Within HSE06+D3(BJ), Ga8TaTe7 (Pm) (middle pair) is found to have a density of states within about 0.4 eV of the Fermi energy of 0.227 states/eV per atom.
Rh9BiP5 (P1) (close pair) was studied in PBEsol, where its density of states within about 0.4 eV of the Fermi energy equals 0.435 states/eV per atom and its pair interaction energy (negative = attractive) equals 0.831 eV.
Fe substituting for W in WAl5 (P6322) (1 in 6) was studied in r2SCAN, where its density of states within about 0.4 eV of the Fermi energy equals 0.229 states/eV per atom.
W substituting for Sc in ScZr2Fe (Pnma) (12.5% W) was studied in r2SCAN+rVV10, where its density of states within about 0.4 eV of the Fermi energy equals 1.030 states/eV per atom.